Relaxed structures from a DFT study of these cases:
- an N dangling bond (backed by two Si) with added F near the interface of Si3N4 on the polar faces of GaN
- an N dangling bond (backed by two Si) near the interface of Si3N4 on the polar faces of GaN

They can include metastable forms and reference structures, such as a clean host or a free molecule. Learned potentials proposed many of the starting structures, and made any amorphous part.

A periodic cell (Ga75H20N146Si50, charge -1), relaxed in r2SCAN:
291
Lattice="11.4786 0 0 -0.4415 11.4701 0 -0.2932 -0.2245 23.9293" pbc="T T T"
H 7.245 10.3 0.026
N 10.154 1.232 0.449
N 0.029 6.643 0.529
N 9.181 4.41 0.687
N 6.991 1.971 0.807
N 3.835 2.714 0.841
N 0.752 3.559 0.849
N 6.126 4.983 0.761
N 2.165 8.861 0.825
N 10.536 9.641 0.779
N 4.298 11.093 0.785
N 1.681 0.434 0.86
N 3.054 5.777 0.879
N 8.3 7.36 0.929
N 5.262 8.081 0.894
N 7.412 10.407 1.016
Ga 8.741 2.506 1.241
Ga 1.769 7.031 1.344
Ga 10.14 7.838 1.327
Ga 9.229 10.974 1.308
Ga 6.523 0.276 1.441
Ga 0.393 1.68 1.361
Ga 5.686 3.177 1.402
Ga 10.954 4.898 1.399
Ga 4.75 6.263 1.408
Ga 0.836 10.18 1.382
Ga 3.37 0.903 1.454
Ga 2.572 4.084 1.458
Ga 7.843 5.564 1.451
Ga 3.912 9.339 1.486
Ga 6.997 8.617 1.556
N 0.351 1.742 3.344
N 8.794 2.507 3.269
N 10.965 4.838 3.332
N 1.69 7.093 3.346
N 10.102 7.85 3.305
N 9.217 10.939 3.296
N 6.53 0.199 3.401
N 3.472 0.95 3.408
N 5.65 3.264 3.368
N 2.566 4.003 3.407
N 7.871 5.552 3.377
N 4.814 6.32 3.384
N 3.906 9.365 3.41
N 0.812 10.123 3.362
N 6.998 8.615 3.463
Ga 1.678 0.451 3.982
Ga 10.087 1.238 3.988
Ga 7.01 2 3.951
Ga 3.897 2.737 4.025
Ga 0.797 3.514 3.99
Ga 9.211 4.271 3.972
Ga 6.1 5.032 4.016
Ga 3.02 5.81 3.971
Ga -0.055 6.606 4.007
Ga 8.351 7.337 4.008
Ga 2.118 8.861 4.016
Ga 10.527 9.647 3.969
Ga 7.454 10.43 4.001
Ga 5.226 8.085 4.053
Ga 4.341 11.159 4.052
N 7.005 1.989 5.928
N 9.213 4.277 5.929
N 3.02 5.807 5.943
N 10.526 9.649 5.934
N 1.685 0.458 5.96
N 10.09 1.224 5.956
N 3.899 2.744 5.978
N 0.806 3.512 5.951
N 6.113 5.034 5.96
N -0.068 6.585 5.959
N 8.341 7.346 5.954
N 5.224 8.097 5.99
N 2.128 8.877 5.968
N 7.452 10.416 5.957
N 4.341 11.16 5.998
Ga 6.558 0.21 6.595
Ga 3.443 0.966 6.619
Ga 0.377 1.733 6.619
Ga 8.761 2.495 6.582
Ga 5.671 3.245 6.589
Ga 2.574 4.026 6.595
Ga 10.978 4.791 6.586
Ga 7.883 5.554 6.559
Ga 4.781 6.3 6.596
Ga 1.71 7.086 6.589
Ga 10.101 7.879 6.597
Ga 7.003 8.626 6.573
Ga 3.892 9.372 6.61
Ga 0.806 10.152 6.617
Ga 9.214 10.912 6.607
N 8.758 2.498 8.536
N 5.666 3.238 8.541
N 10.992 4.791 8.54
N 7.879 5.566 8.498
N 4.787 6.289 8.544
N 1.717 7.089 8.533
N 10.108 7.905 8.549
N 6.996 8.628 8.518
N 6.547 0.195 8.559
N 3.444 0.967 8.575
N 0.387 1.729 8.594
N 2.576 4.02 8.556
N 3.891 9.357 8.55
N 0.815 10.148 8.59
N 9.213 10.909 8.57
Ga 9.204 4.302 9.127
Ga -0.055 6.602 9.138
Ga 8.334 7.355 9.12
Ga 5.234 8.083 9.14
Ga 10.085 1.228 9.194
Ga 6.992 1.98 9.188
Ga 3.896 2.751 9.216
Ga 0.832 3.515 9.241
Ga 6.128 5.018 9.156
Ga 3.012 5.801 9.199
Ga 2.133 8.86 9.223
Ga 7.442 10.398 9.189
Ga 4.317 11.142 9.177
Ga 1.705 0.442 9.282
Ga 10.545 9.68 9.286
N 9.199 4.341 11.05
N 8.346 7.376 11.034
N 10.062 1.242 11.134
N 6.143 4.984 11.107
N 3.005 5.802 11.143
N -0.058 6.635 11.056
N 5.247 8.047 11.075
N 4.278 11.093 11.112
N 6.993 1.961 11.154
N 3.896 2.756 11.17
N 0.828 3.527 11.238
N 2.147 8.832 11.179
N 7.429 10.395 11.156
N 1.715 0.425 11.26
N 10.554 9.742 11.318
Ga 6.476 0.156 11.72
Ga 8.774 2.566 11.698
Ga 10.961 4.868 11.657
Ga 7.872 5.623 11.72
Ga 4.798 6.252 11.707
Ga 10.092 7.896 11.737
Ga 7.001 8.586 11.706
Ga 5.667 3.216 11.778
Ga 1.675 7.051 11.821
Ga 3.933 9.282 11.755
Ga 3.486 0.962 11.866
Ga 0.351 1.71 11.852
Ga 2.605 4.052 11.928
Ga 9.127 11 11.874
Ga 0.931 10.102 12.018
H 3.732 1.105 13.44
H 0.209 1.511 13.387
N 8.947 2.949 13.548
N 6.108 -0.002 13.551
N 10.796 5.197 13.585
N 8.085 5.773 13.634
N 5.018 6.1 13.599
N 9.999 7.816 13.631
N 6.99 8.278 13.592
N 1.403 7.124 13.739
N 4.062 8.679 13.74
N 2.955 4.275 13.798
N 9.032 -0.013 13.931
N 5.583 3.129 13.863
H -0.013 4.532 14.008
N 1.569 9.81 13.959
H 6.556 3.38 14.083
Si 9.154 4.57 14.086
H 4.264 9.614 14.128
Si 8.405 7.416 14.161
Si 5.501 7.609 14.196
Si -0.216 6.834 14.276
Si 4.56 4.647 14.358
H 0.458 2.653 14.455
Si 2.386 8.33 14.488
H 9.332 10.962 14.484
Si 5.609 1.326 14.591
Si 6.966 11.167 14.622
Si 8.844 1.711 14.71
N 0.556 3.4 15.145
N 7.267 1.368 15.281
Si 2.179 3.906 15.272
Si 0.899 10.589 15.259
N 1.524 0.798 15.501
N 10.675 10.635 15.678
N 3.371 2.73 15.841
N 9.209 4.32 15.75
N 4.66 0.453 15.904
N 10.108 1.832 15.898
N 5.698 7.648 15.901
N 8.474 7.843 15.867
N 6.598 10.167 15.929
N -0.386 6.78 16.017
N 4.714 4.823 16.083
Si 10.623 3.455 16.178
N 2.808 8.034 16.168
Si -0.1 0.794 16.284
Si 3.018 1.173 16.284
H 9.049 5.106 16.368
N 1.958 5.251 16.398
Si 7.045 8.578 16.452
Si 9.813 7.569 16.922
Si 4.378 7.923 16.899
N 1.296 10.019 16.896
Si 5.275 10.856 16.926
Si 4.54 3.332 16.98
H 6.434 2.057 17.081
Si 3.453 5.39 17.207
Si 0.506 5.75 17.171
Si -0.358 10.189 17.307
N 4.25 9.57 17.523
N 11.085 4.198 17.614
Si 2.51 9.156 17.626
N 5.696 2.354 17.723
H 6.847 6.041 17.834
N 2.583 1.357 17.928
N 10.301 8.912 17.942
N -0.142 0.314 17.997
N 9.429 6.422 18.117
N 4.091 6.69 18.091
N 6.841 0.112 18.178
N 3.503 3.992 18.192
N 7.083 8.761 18.159
H 2.056 0.609 18.353
N 0.623 6.739 18.587
H 8.736 2.138 18.666
Si 7.951 5.987 18.808
Si 2.672 2.734 18.948
Si 7.367 10.356 18.889
N 9.65 2.201 19.108
Si 10.069 3.885 19.056
Si 5.894 1.265 19.164
N 8.358 4.412 19.34
N 2.12 8.842 19.339
Si 10.362 0.678 19.414
Si 10.61 6.526 19.436
N 8.97 10.676 19.496
Si 6.503 8.113 19.726
Si 10.104 9.29 19.655
Si 4.28 6.263 19.822
N 4.97 -0.091 19.959
N 1.325 3.044 19.994
Si 1.589 7.259 19.996
N 3.842 2.269 20.099
N 10.932 4.956 20.086
N 5.439 4.88 20.168
N 2.611 5.841 20.247
N 7.481 6.838 20.258
N 9.842 7.784 20.31
N 4.895 7.914 20.274
N 6.638 9.743 20.324
N 6.411 2.456 20.379
Si 7.115 4.03 20.435
N 2.134 0.306 20.521
N -0.048 9.918 20.55
Si 1.682 10.029 20.593
Si 1.142 4.703 20.651
Si 3.765 0.715 20.799
Si 4.902 3.349 20.757
Si 4.766 9.713 20.809
N 10.982 0.948 21.133
Si 1.131 1.601 21.055
H -0.402 10.725 21.072
N 0.674 7.233 21.427
Si 8.684 7.367 21.481
N 3.124 9.862 21.69
Si 7.247 10.079 21.925
N 8.358 0.273 22.152
N 7.358 4.293 22.179
N 4.51 3.624 22.414
N 0.765 4.806 22.358
N 9.539 6.024 22.36
N 8.167 8.725 22.35
N 5.519 10.135 22.412
H 7.554 0.822 22.476
N 4.074 0.931 22.476
Si 9.796 1.258 22.489
N 10.105 3.025 22.533
N 1.667 2.279 22.556
H 5.481 6.115 22.562
Si -0.14 6.28 22.566
Si 8.97 4.405 22.831
Si 5.782 4.717 22.934
Si 3.417 2.396 23.046
Si 4.038 10.815 22.958
Si 0.37 3.338 23.051
H 1.92 8.642 23.731
H 10.195 9.395 23.686
H 7.951 7.301 23.847
H 5.01 7.914 23.803

A periodic cell (Ga75H20N146Si50, charge -1), relaxed in r2SCAN:
291
Lattice="11.4786 0 0 -0.4415 11.4701 0 -0.2932 -0.2245 23.9293" pbc="T T T"
H 7.263 10.272 0.034
N 10.149 1.226 0.453
N 0.009 6.651 0.508
N 9.168 4.404 0.69
N 6.983 1.967 0.806
N 3.828 2.711 0.839
N 6.115 4.979 0.757
N 2.156 8.859 0.826
N 10.527 9.64 0.784
N 4.285 11.091 0.777
N 1.673 0.43 0.863
N 0.743 3.55 0.863
N 3.044 5.775 0.875
N 8.288 7.354 0.937
N 5.253 8.079 0.894
N 7.405 10.403 1.024
Ga 8.734 2.497 1.243
Ga 1.757 7.026 1.336
Ga 10.123 7.839 1.331
Ga 9.221 10.973 1.316
Ga 6.514 0.271 1.434
Ga 0.384 1.672 1.371
Ga 5.679 3.173 1.402
Ga 10.94 4.889 1.4
Ga 4.741 6.26 1.406
Ga 0.827 10.179 1.39
Ga 3.362 0.901 1.455
Ga 2.566 4.08 1.459
Ga 7.83 5.559 1.453
Ga 3.906 9.339 1.489
Ga 6.987 8.613 1.564
N 8.789 2.504 3.271
N 10.958 4.838 3.331
N 1.681 7.091 3.339
N 10.095 7.849 3.305
N 9.211 10.937 3.301
N 6.523 0.196 3.397
N 3.466 0.948 3.408
N 0.345 1.738 3.35
N 5.644 3.262 3.368
N 2.561 4.001 3.407
N 7.863 5.549 3.379
N 4.807 6.318 3.382
N 3.9 9.364 3.41
N 0.805 10.121 3.366
N 6.991 8.613 3.469
Ga 1.673 0.449 3.987
Ga 10.08 1.236 3.994
Ga 7.004 1.996 3.951
Ga 3.892 2.735 4.026
Ga 0.791 3.512 3.99
Ga 9.203 4.269 3.974
Ga 6.093 5.03 4.017
Ga 3.013 5.809 3.969
Ga -0.062 6.605 4.008
Ga 8.344 7.334 4.011
Ga 2.112 8.858 4.016
Ga 10.52 9.645 3.974
Ga 7.446 10.429 4.003
Ga 5.219 8.082 4.056
Ga 4.336 11.157 4.053
N 7.001 1.988 5.928
N 9.209 4.276 5.93
N 3.016 5.806 5.941
N 10.522 9.647 5.936
N 1.682 0.456 5.962
N 10.086 1.223 5.959
N 3.896 2.743 5.978
N 0.802 3.512 5.951
N 6.109 5.033 5.96
N -0.072 6.584 5.959
N 8.338 7.344 5.955
N 5.22 8.095 5.992
N 2.125 8.875 5.968
N 7.448 10.415 5.958
N 4.338 11.159 5.998
Ga 6.555 0.209 6.598
Ga 3.441 0.965 6.62
Ga 0.374 1.733 6.621
Ga 8.756 2.494 6.584
Ga 5.668 3.244 6.59
Ga 2.57 4.025 6.596
Ga 10.974 4.79 6.588
Ga 7.879 5.553 6.561
Ga 4.777 6.299 6.598
Ga 1.707 7.085 6.591
Ga 10.098 7.877 6.6
Ga 6.999 8.625 6.575
Ga 3.889 9.371 6.612
Ga 0.803 10.149 6.619
Ga 9.21 10.91 6.61
N 8.756 2.499 8.537
N 5.665 3.238 8.541
N 10.99 4.792 8.54
N 7.878 5.567 8.498
N 4.787 6.289 8.546
N 1.715 7.089 8.533
N 10.107 7.905 8.55
N 6.996 8.628 8.519
N 6.546 0.195 8.56
N 3.444 0.967 8.575
N 0.387 1.729 8.594
N 2.575 4.02 8.555
N 3.891 9.357 8.551
N 0.814 10.147 8.59
N 9.213 10.908 8.571
Ga 9.203 4.303 9.129
Ga -0.055 6.602 9.141
Ga 8.334 7.355 9.123
Ga 5.235 8.083 9.143
Ga 10.084 1.228 9.194
Ga 6.991 1.98 9.189
Ga 3.896 2.751 9.216
Ga 0.831 3.515 9.242
Ga 6.128 5.018 9.159
Ga 3.012 5.801 9.2
Ga 2.133 8.859 9.224
Ga 7.442 10.398 9.192
Ga 4.317 11.142 9.179
Ga 1.704 0.442 9.281
Ga 10.544 9.679 9.289
N 8.349 7.377 11.036
N 10.063 1.243 11.132
N 9.2 4.344 11.051
N 6.145 4.985 11.11
N 3.008 5.804 11.143
N -0.057 6.636 11.058
N 5.254 8.049 11.078
N 4.28 11.094 11.113
N 6.995 1.962 11.154
N 3.898 2.756 11.167
N 0.83 3.527 11.238
N 2.15 8.832 11.178
N 7.431 10.395 11.159
N 1.716 0.425 11.256
N 10.556 9.742 11.319
Ga 6.477 0.158 11.722
Ga 8.776 2.567 11.697
Ga 10.963 4.869 11.66
Ga 7.874 5.626 11.727
Ga 4.8 6.254 11.709
Ga 10.095 7.896 11.743
Ga 7.008 8.587 11.714
Ga 5.668 3.216 11.78
Ga 1.677 7.051 11.823
Ga 3.937 9.283 11.756
Ga 3.486 0.963 11.867
Ga 0.353 1.709 11.85
Ga 2.608 4.052 11.926
Ga 9.129 11.002 11.875
Ga 0.934 10.103 12.016
H 3.721 1.106 13.438
H 0.21 1.503 13.384
N 8.953 2.95 13.545
N 6.111 0.002 13.554
N 10.8 5.201 13.586
N 8.091 5.777 13.64
N 5.025 6.106 13.599
N 10.007 7.822 13.637
N 7.006 8.283 13.602
N 1.407 7.127 13.741
N 4.073 8.682 13.739
N 2.963 4.277 13.791
N 9.039 -0.013 13.926
N 5.589 3.131 13.863
H -0.009 4.533 14.008
N 1.578 9.814 13.952
H 6.562 3.382 14.08
Si 9.159 4.571 14.086
H 4.272 9.618 14.127
Si 8.42 7.418 14.18
Si 5.514 7.612 14.2
Si -0.212 6.836 14.284
H 0.464 2.648 14.444
Si 4.565 4.651 14.356
Si 2.394 8.333 14.484
H 9.337 10.963 14.48
Si 5.62 1.331 14.597
Si 6.974 11.167 14.621
Si 8.851 1.711 14.706
N 0.56 3.398 15.132
Si 0.908 10.598 15.249
N 7.277 1.37 15.281
Si 2.183 3.907 15.263
N 1.53 0.806 15.494
N 9.209 4.312 15.748
N 10.685 10.634 15.678
N 3.38 2.738 15.837
N 4.668 0.461 15.908
N 10.114 1.825 15.892
N 5.716 7.653 15.903
N 8.496 7.833 15.894
N 6.615 10.171 15.932
N -0.387 6.771 16.02
N 4.717 4.834 16.079
Si 10.628 3.448 16.168
N 2.823 8.04 16.162
Si -0.09 0.795 16.282
Si 3.021 1.183 16.285
H 9.05 5.098 16.366
N 1.957 5.249 16.383
Si 7.066 8.582 16.458
Si 4.395 7.927 16.896
N 1.315 10.036 16.883
Si 5.29 10.864 16.925
Si 4.542 3.347 16.981
Si 9.837 7.554 16.97
H 6.44 2.076 17.084
Si 3.449 5.402 17.196
Si 0.493 5.725 17.16
Si -0.339 10.191 17.306
N 4.267 9.576 17.514
N 11.086 4.185 17.602
Si 2.531 9.172 17.601
N 5.696 2.366 17.722
H 6.913 6.081 17.826
N 2.569 1.385 17.922
N -0.127 0.316 17.997
N 10.345 8.915 17.966
N 4.098 6.698 18.087
N 6.844 0.124 18.182
N 3.505 4.013 18.191
N 9.5 6.438 18.198
N 7.101 8.779 18.163
H 2.038 0.64 18.347
H 8.74 2.118 18.615
N 0.661 6.686 18.566
Si 8.001 6.006 18.821
Si 2.67 2.76 18.949
Si 7.378 10.374 18.894
Si 10.048 3.89 19.032
N 9.639 2.199 19.083
Si 5.884 1.276 19.162
N 8.344 4.407 19.321
N 2.126 8.853 19.312
Si 10.366 0.694 19.405
N 8.983 10.694 19.497
Si 10.711 6.557 19.612
Si 6.52 8.126 19.719
Si 10.107 9.309 19.667
Si 4.329 6.268 19.819
Si 1.663 7.224 19.87
N 4.963 -0.101 19.953
N 1.355 3.083 20.021
N 3.869 2.265 20.064
N 10.903 4.896 20.099
N 5.458 4.875 20.166
N 2.69 5.881 20.294
N 7.459 6.829 20.267
N 9.769 7.843 20.341
N 4.912 7.929 20.261
N 6.652 9.756 20.327
N 6.416 2.449 20.384
Si 7.114 4.028 20.42
N 2.133 0.32 20.504
N -0.024 9.881 20.602
Si 1.695 10.044 20.573
Si 1.112 4.775 20.679
Si 3.765 0.724 20.781
Si 4.909 3.347 20.754
Si 4.767 9.714 20.799
Si 1.131 1.624 21.043
N 10.985 0.956 21.123
N 0.5 6.959 21.131
H -0.373 10.689 21.128
Si 8.63 7.384 21.494
N 3.11 9.845 21.684
Si 7.227 10.083 21.937
N 8.356 0.27 22.158
N 7.344 4.278 22.177
N 4.498 3.621 22.407
N 0.761 4.805 22.403
N 9.494 6.013 22.357
N 8.105 8.713 22.399
N 5.501 10.141 22.407
H 7.554 0.831 22.471
N 4.061 0.929 22.464
Si 9.796 1.252 22.484
N 10.099 3.019 22.544
N 1.658 2.271 22.565
H 5.473 6.11 22.558
Si -0.218 6.215 22.555
Si 8.944 4.383 22.834
Si 5.772 4.711 22.928
Si 4.021 10.814 22.948
Si 3.408 2.393 23.043
Si 0.363 3.322 23.067
H 1.929 8.67 23.734
H 10.181 9.4 23.691
H 5.008 7.915 23.804
H 7.93 7.309 23.857

A periodic cell (Ga75H20N146Si50, charge +1), relaxed in r2SCAN:
291
Lattice="11.4786 0 0 -0.4415 11.4701 0 -0.2932 -0.2245 23.9293" pbc="T T T"
H 7.21 10.324 0.017
N 10.164 1.243 0.449
N 0.009 6.655 0.523
N 9.168 4.402 0.702
N 1.687 0.444 0.828
N 6.991 1.968 0.791
N 3.842 2.721 0.841
N 0.761 3.586 0.844
N 6.123 4.984 0.764
N 3.049 5.786 0.847
N 2.16 8.869 0.829
N 10.537 9.649 0.786
N 4.307 11.094 0.78
N 8.293 7.361 0.93
N 5.257 8.084 0.892
N 7.416 10.409 1.002
Ga 8.73 2.495 1.275
Ga 9.229 10.98 1.32
Ga 0.407 1.688 1.366
Ga 5.693 3.173 1.419
Ga 10.938 4.878 1.431
Ga 4.741 6.269 1.417
Ga 1.776 7.038 1.357
Ga 10.121 7.863 1.361
Ga 0.836 10.199 1.393
Ga 6.53 0.28 1.46
Ga 3.372 0.907 1.457
Ga 2.588 4.097 1.472
Ga 7.831 5.566 1.475
Ga 3.912 9.344 1.498
Ga 6.987 8.625 1.563
N 0.353 1.75 3.336
N 8.792 2.509 3.277
N 10.96 4.842 3.342
N 1.684 7.097 3.339
N 10.098 7.856 3.312
N 9.215 10.946 3.295
N 6.529 0.203 3.405
N 3.471 0.954 3.403
N 5.652 3.265 3.372
N 2.568 4.011 3.407
N 7.868 5.556 3.386
N 4.808 6.323 3.381
N 3.904 9.37 3.412
N 0.81 10.133 3.361
N 6.997 8.62 3.462
Ga 1.679 0.458 3.994
Ga 10.09 1.242 3.997
Ga 7.007 2.001 3.972
Ga 3.898 2.74 4.032
Ga 0.801 3.517 4.002
Ga 9.204 4.274 3.991
Ga 6.093 5.036 4.027
Ga 3.017 5.816 3.987
Ga -0.057 6.612 4.019
Ga 8.344 7.343 4.023
Ga 2.115 8.869 4.021
Ga 10.527 9.657 3.979
Ga 7.452 10.434 4.012
Ga 5.223 8.089 4.061
Ga 4.339 11.163 4.06
N 7.003 1.992 5.936
N 9.21 4.28 5.936
N 3.016 5.812 5.947
N 10.525 9.653 5.936
N 1.684 0.463 5.961
N 10.09 1.229 5.957
N 3.898 2.748 5.978
N 0.805 3.516 5.953
N 6.109 5.038 5.964
N -0.07 6.589 5.962
N 8.339 7.35 5.959
N 5.222 8.1 5.991
N 2.125 8.88 5.967
N 7.45 10.419 5.96
N 4.339 11.164 6
Ga 6.556 0.212 6.602
Ga 3.442 0.971 6.623
Ga 0.377 1.737 6.626
Ga 8.76 2.497 6.59
Ga 5.669 3.249 6.596
Ga 2.573 4.029 6.601
Ga 10.976 4.795 6.593
Ga 7.879 5.559 6.567
Ga 4.779 6.306 6.603
Ga 1.708 7.092 6.596
Ga 10.099 7.884 6.603
Ga 6.999 8.63 6.579
Ga 3.89 9.375 6.613
Ga 0.806 10.156 6.622
Ga 9.212 10.916 6.612
N 8.756 2.5 8.54
N 5.665 3.241 8.545
N 10.989 4.794 8.544
N 7.876 5.57 8.503
N 4.785 6.293 8.548
N 1.714 7.093 8.536
N 6.993 8.63 8.521
N 6.544 0.197 8.562
N 3.443 0.971 8.577
N 0.387 1.731 8.597
N 2.575 4.023 8.558
N 10.105 7.909 8.551
N 3.889 9.359 8.552
N 0.815 10.153 8.593
N 9.211 10.913 8.57
Ga 9.201 4.305 9.128
Ga -0.057 6.605 9.137
Ga 8.33 7.359 9.122
Ga 5.232 8.086 9.143
Ga 10.084 1.231 9.193
Ga 6.99 1.981 9.188
Ga 3.895 2.754 9.213
Ga 0.83 3.517 9.239
Ga 6.125 5.022 9.158
Ga 3.01 5.805 9.197
Ga 2.131 8.863 9.223
Ga 7.441 10.399 9.186
Ga 4.315 11.144 9.173
Ga 1.706 0.447 9.284
Ga 10.544 9.684 9.281
N 8.341 7.38 11.038
N 10.063 1.243 11.133
N 9.193 4.342 11.053
N 6.139 4.989 11.109
N 3.004 5.804 11.144
N -0.062 6.638 11.058
N 5.246 8.05 11.082
N 4.274 11.095 11.11
N 6.991 1.96 11.157
N 3.897 2.758 11.169
N 0.825 3.527 11.238
N 2.144 8.835 11.182
N 7.428 10.393 11.155
N 1.721 0.432 11.274
N 10.554 9.745 11.315
Ga 10.958 4.869 11.643
Ga 6.475 0.153 11.708
Ga 8.772 2.563 11.691
Ga 7.867 5.627 11.713
Ga 4.794 6.254 11.705
Ga 10.088 7.902 11.725
Ga 6.997 8.59 11.709
Ga 3.932 9.285 11.748
Ga 5.669 3.221 11.771
Ga 1.674 7.051 11.811
Ga 3.496 0.968 11.856
Ga 0.348 1.712 11.851
Ga 2.603 4.052 11.911
Ga 9.125 11 11.858
Ga 0.926 10.106 12.005
H 0.201 1.508 13.388
N 6.089 -0.035 13.538
H 3.822 1.137 13.453
N 8.947 2.94 13.546
N 10.788 5.198 13.578
N 8.079 5.777 13.634
N 5.007 6.1 13.605
N 9.995 7.825 13.627
N 6.985 8.283 13.607
N 1.401 7.119 13.739
N 4.058 8.676 13.748
N 2.957 4.252 13.786
N 9.015 -0.019 13.926
N 5.577 3.13 13.86
H -0.017 4.532 13.988
N 1.557 9.807 13.964
H 6.548 3.367 14.092
Si 9.144 4.565 14.067
H 4.263 9.616 14.123
Si -0.224 6.833 14.245
Si 8.404 7.416 14.151
Si 5.495 7.605 14.198
Si 4.558 4.638 14.346
H 0.434 2.637 14.422
Si 5.562 1.306 14.546
Si 2.383 8.331 14.475
H 9.306 10.949 14.473
Si 6.947 11.16 14.605
Si 8.816 1.697 14.698
N 0.543 3.373 15.128
Si 2.172 3.87 15.239
N 7.233 1.359 15.26
Si 0.873 10.575 15.258
N 1.495 0.783 15.516
N 9.192 4.309 15.735
N 10.649 10.604 15.713
N 4.643 0.435 15.905
N 10.075 1.805 15.91
N 3.357 2.716 15.851
N 5.701 7.635 15.917
N 8.484 7.852 15.875
N 6.59 10.167 15.927
N -0.4 6.767 16
Si 10.6 3.426 16.139
N 4.705 4.819 16.084
N 2.807 8.038 16.17
Si -0.124 0.776 16.291
Si 3.005 1.154 16.281
H 9.046 5.105 16.338
N 1.956 5.224 16.358
Si 7.045 8.586 16.438
Si 9.824 7.577 16.909
Si 4.377 7.918 16.902
N 1.281 10.013 16.899
Si 5.277 10.859 16.914
H 6.407 2.048 17.047
Si 4.529 3.329 16.976
Si 0.497 5.697 17.081
Si 3.44 5.384 17.185
Si -0.362 10.176 17.33
N 4.258 9.568 17.541
N 11.055 4.166 17.587
Si 2.523 9.174 17.585
N 5.688 2.346 17.714
N 2.581 1.339 17.932
H 6.802 6.087 17.898
N -0.149 0.295 18.024
N 10.34 8.875 18.021
N 9.416 6.444 18.126
N 4.035 6.691 18.105
N 7.109 8.777 18.149
N 6.879 0.12 18.177
N 3.487 4.005 18.2
H 2.038 0.601 18.354
H 8.769 2.036 18.535
N 0.616 6.654 18.517
Si 7.951 5.978 18.808
Si 2.678 2.722 18.932
Si 7.402 10.362 18.88
Si 10.04 3.803 19.019
Si 5.918 1.269 19.145
N 9.602 2.14 19.114
N 8.348 4.404 19.325
Si 10.625 6.348 19.329
N 2.071 8.856 19.319
Si 10.377 0.656 19.449
N 9.018 10.62 19.548
Si 6.556 8.15 19.713
Si 10.21 9.297 19.718
Si 4.28 6.298 19.828
Si 1.548 7.276 19.822
N 4.99 -0.08 19.954
N 1.332 3.033 19.984
N 3.841 2.291 20.097
N 10.905 4.852 20.07
N 5.438 4.921 20.168
N 7.68 6.969 20.223
N 2.529 5.953 20.346
N 4.954 7.911 20.268
N 6.669 9.768 20.323
N 6.4 2.463 20.369
Si 7.127 4.001 20.441
N 2.16 0.317 20.53
N 10.303 7.621 20.507
Si 1.114 4.655 20.629
Si 1.737 10.056 20.617
Si 4.898 3.377 20.747
N 0.001 9.908 20.679
Si 3.795 0.743 20.794
Si 4.816 9.74 20.806
N 11.002 0.953 21.146
Si 1.149 1.605 21.069
N 0.167 7.293 21.19
H -0.355 10.743 21.16
Si 8.754 7.357 21.532
N 3.165 9.845 21.684
Si 7.305 10.12 21.913
N 8.381 0.304 22.147
N 7.352 4.277 22.175
N 0.758 4.882 22.334
N 8.327 8.794 22.269
N 4.506 3.644 22.402
N 9.484 5.99 22.392
N 5.564 10.143 22.408
H 7.579 0.834 22.51
N 4.09 0.937 22.471
Si 9.82 1.269 22.523
N 1.683 2.331 22.544
N 10.128 3.045 22.532
H 5.511 6.121 22.561
Si -0.274 6.22 22.652
Si 8.938 4.352 22.867
Si 5.777 4.72 22.948
Si 4.076 10.826 22.967
Si 3.437 2.406 23.053
Si 0.389 3.38 23.059
H 1.938 8.68 23.739
H 10.187 9.407 23.694
H 7.939 7.256 23.849
H 4.998 7.914 23.801
